Calculated properties

1. Hf3Mn2Pd [P4/mmm], (110) surface, 6.7 Å film: r²SCAN (remark: doubtful: the reference from which the result counts may be unsound) γ_surf 1.8 J/m2
2. In₆HgTe₄ (110) [P1̄, triclinic], film thickness 8.1 Å: r²SCAN γ_surf 0.1 J/m2
3. BaRu₂O₆ (112̄0) [P3̄1m, trigonal], film thickness 5.3 Å: r²SCAN γ_surf 0.6 J/m2
4. KPF₆ (112̄0) [R3̄, rhombohedral], film thickness 11.0 Å: GGA-PBEsol γ_surf 0.1 J/m2
5. Fe₅Ni (010) [C2/m, monoclinic], film thickness 10.9 Å: HSE06 (remark: not the ground state; doubtful: it includes the strain energy of another functional's geometry) γ_surf 0.8 J/m2
6. Rb₂AuCl (101̄0) [R3̄m, rhombohedral], film thickness 8.1 Å: GGA-PBEsol γ_surf 0.2 J/m2
7. Ba3MgGe2 [Ibam], (010) surface, 7.7 Å film: HISS (remark: doubtful: it includes the strain energy of another functional's geometry) γ_surf 0.4 J/m2
8. Sr2AsI [R-3m], (11-20) surface, 4.6 Å film: HSE06 γ_surf 0.5 J/m2
9. ScNbO₄ (010) [C2/c, monoclinic], film thickness 15.7 Å: r²SCAN (remark: doubtful: the cells may differ in a second way, such as a distortion that only some of them made, so their differences needn't come from the stated change) γ_surf 1.2 J/m2
10. Ga₂NP (010) [Cm, monoclinic], film thickness 7.0 Å: LDA (remark: doubtful: it includes the strain energy of another functional's geometry) γ_surf 1.0 J/m2
11. Au2Cu2Sn [P4/mbm], (100) surface, 6.9 Å film: SG4 (remark: doubtful: it includes the strain energy of another functional's geometry) γ_surf 1.0 J/m2
12. MgZn2-type LuRe₂ (101̄0), film thickness 13.8 Å: HSEsol (remark: doubtful: it includes the strain energy of another functional's geometry) γ_surf 2.6 J/m2